Simulation summary

Formula & System & Method & Largest angle subtended at La by Cl and O [deg] \\
\hline
gaseous LaCl3(OH2)⁺ & doublet, cation of: aquatrichlorolanthanum & ωB97X-D3(BJ) & 127 \\